Simulation summary

At the PBEsol level, a (100)-oriented surface of manganese nickel germanide (MnNi4Ge) (space group C2/m, monoclinic) (15.0 Å film) shows a net magnetic moment μ of 0.6 Bohr magnetons per atom. At the HSE06 level, a slab cut parallel to the (100) plane of Fe-Co-Pt compound FeCo2Pt (about 7 Å thick, with Cu for the outermost Fe) shows a net magnetic moment μ of 1.5 Bohr magnetons per atom. According to PBEsol+SOC, TlMnAsI6 (space group P312, trigonal) has a net magnetic moment μ of 0.6 Bohr magnetons per atom. At the HSE12s level, a slab cut parallel to the (100) plane of titanium niobium carbide (Ti2NbC) (about 10 Å thick (on the ordered crystal's own axes), with Cr for the outermost Ti) shows a net magnetic moment μ of 0.4 Bohr magnetons per atom. At the HSEsol level, a (10-11)-oriented surface of Ta-Nb-Co compound Ta6NbCo6 (space group R-3m, rhombohedral) (4.2 Å film) shows a net magnetic moment μ of 0.4 Bohr magnetons per atom. At the HSE12s level, iron thallium selenide (Fe2TlSe2) (space group I4/mmm, tetragonal) shows a net magnetic moment μ of 1.4 Bohr magnetons per atom. According to PBEsol, the Fe-Pd compound Fe3Pd5 (space group Cmmm, orthorhombic) has a net magnetic moment μ of 1.3 Bohr magnetons per atom. At the r2SCAN level, a (010)-oriented surface of blossite (copper(II) pyrovanadate) (10.2 Å film) (remark: not the ground state) shows a net magnetic moment μ of 0.2 Bohr magnetons per atom.